| Crystal | Symmetry | Theory | Shear modulus [GPa] | Young's modulus [GPa] | Poisson ratio | Density [g/cm³] | Hydrostatic bulk modulus [GPa] | Universal anisotropy index |
|---|---|---|---|---|---|---|---|---|
| CrPd5As | P4/mmm | DFT-r2SCAN | 58.7 | 157 | 0.34 | 10 | 160 | 0.32 |
| Mg3Zn2Ga4 | C2/m | DFT-r2SCAN | 24.5 | 64.8 | 0.33 | 4.97 | 59.9 | 0.90 |
| Ti3VN4 | Pm-3m | DFT-r2SCAN | 202 | 491 | 0.22 | 5.54 | 289 | 0.12 |
| Sc7SiS5 | Cmcm | DFT-r2SCAN | 55.9 | 141 | 0.27 | 3.48 | 100 | 0.32 |
| Ti4SbAs2P | P-3m1 | DFT-r2SCAN | 66.6 | 167 | 0.25 | 5.71 | 111 | 0.86 |
| FeGa5 | I4/mcm | DFT-r2SCAN | 42.2 | 108 | 0.28 | 7.00 | 81.9 | 0.41 |
| Hf4Ag3Au | P4mm | DFT-r2SCAN | 57.3 | 150 | 0.31 | 13.3 | 134 | 1.1 |
| Ag2PO4 | P-1 | DFT-r2SCAN | 20.8 | 56.3 | 0.35 | 5.45 | 51.3 | 3.3 |
| HfZr5N6 | C2/m | DFT-r2SCAN | 157 | 394 | 0.25 | 8.30 | 266 | 0.40 |
| Mn3Fe | I4/mmm | DFT-r2SCAN | 70.8 | 172 | 0.22 | 6.86 | 101 | 1.2 |
| SrMgCu10 | Pmmm | DFT-r2SCAN | 43.3 | 114 | 0.32 | 7.09 | 104 | 0.11 |
| Fe2Ni3 | C2/m | DFT-r2SCAN | 74.2 | 198 | 0.33 | 8.62 | 199 | 2.0 |
| Zr3TiN4 | R-3m | DFT-r2SCAN | 164 | 408 | 0.24 | 6.86 | 266 | 0.26 |
| Cu4Te2SeS | I-42m | DFT-r2SCAN | 15.5 | 43.4 | 0.40 | 5.99 | 73.0 | 1.2 |
| Li2Ca2Si2O7 | P6122 | DFT-r2SCAN | 51.8 | 130 | 0.26 | 2.83 | 89.4 | 0.23 |
| ε1-copper germanide | - | DFT-r2SCAN | 52.1 | 140 | 0.34 | 8.84 | 144 | 0.03 |
| Na10Be4Si4O17 | P-43m | DFT-r2SCAN | 39.3 | 101 | 0.28 | 2.83 | 75.9 | 0.06 |
| BaMgAu4In2 | R-3m | DFT-r2SCAN | 19.3 | 52.5 | 0.36 | 10.5 | 59.9 | 1.4 |
| C4H6CdO6 | P-1 | r2SCAN+rVV10 | 14.0 | 36.7 | 0.31 | 2.66 | 19.4 | 8.4 |
| Ca6Ag3Sn5 | Cm | DFT-r2SCAN | 24.4 | 62.3 | 0.28 | 4.98 | 46.3 | 0.34 |
| C13H21NO2 | P-1 | r2SCAN+rVV10 | 5.9 | 15.3 | 0.29 | 1.24 | 11.0 | 2.8 |
| CrTa3S6 | P6_322 | DFT-r2SCAN | 74.0 | 175 | 0.18 | 7.44 | 88.5 | 0.22 |
| Ba2SrZn2 | Cmmm | DFT-r2SCAN | 6.2 | 15.8 | 0.28 | 3.92 | 10.5 | 3.6 |
| Na7O2I3 | I4/mmm | DFT-r2SCAN | 16.9 | 41.9 | 0.24 | 3.48 | 26.5 | 0.14 |
| WMo3Se8 | P-6m2 | r2SCAN+rVV10 | 35.5 | 86.4 | 0.22 | 7.39 | 38.5 | 4.1 |
| Hf4PtZn3 | Pmm2 | DFT-r2SCAN | 60.7 | 158 | 0.31 | 12.6 | 135 | 1.2 |
| SrMg5Ni2 | Immm | DFT-r2SCAN | 22.0 | 56.6 | 0.29 | 3.13 | 43.5 | 0.51 |
| Nd3AlC | Pm-3m | DFT-r2SCAN | 48.3 | 117 | 0.21 | 5.90 | 67.4 | 0.00 |
| Mn5Ti(PO4)6 | P1 | r2SCAN+U | 54.6 | 144 | 0.32 | 3.38 | 130 | 0.22 |
| CrGeWO6 | P4_2nm | r2SCAN+U | 133 | 340 | 0.28 | 7.33 | 253 | 1.0 |
| ScGa2 | Imma | DFT-r2SCAN | 55.1 | 137 | 0.24 | 5.77 | 88.3 | 0.31 |
| ordered SrTe0.8Se0.2 | I4/mmm | r2SCAN+rVV10 | 24.4 | 60.2 | 0.24 | 4.77 | 37.9 | 0.92 |